DFT results

the transition state of the gas-phase abstraction SiCl(CH3)3 + Br → SiCl(CH2)(CH3)2 + HBr, doublet path by ωB97X-D3(BJ) => C-H distance (breaking bond) 1.81 Å, C-H Mayer bond order (breaking bond) 0.16, Br-H distance (forming bond) 1.47 Å, Br-H Mayer bond order (forming bond) 0.86